Calculated properties

Cd5ZnS5Se (space group P3m1) | GLLB-SC | calculated bandgap: 2.29 eV
rocksalt InN (space group Fm-3m), -2.4% equibiaxial strain in (110), other strain components zero | PBEsol | calculated bandgap: 0.31 eV; vs expt.: unstrained InN (P63mc): band gap 0.7 eV (approximate)
Sn7Ge4Si (space group P3m1) | r²SCAN | calculated bandgap: 0.00 eV
ordered Ga2.5Al0.5NP2 (space group P3m1), +1.6% equibiaxial strain in (11-20), other strain components zero | LAK | calculated bandgap: 0.00 eV
BaSnTe2 (space group P4/mmm) | HSE06 | calculated bandgap: 1.00 eV
Ag2PbZrS2Se2 (space group C2) | MGGAC | calculated bandgap: 0.55 eV
Sc2AlN3 (space group Immm), under 2.5 GPa | AM05 | calculated bandgap: 0.37 eV
ordered Mg0.5Zn0.5Cu (space group Fm-3m), in the MgAg2Zn lattice | LDA | calculated bandgap: 0.00 eV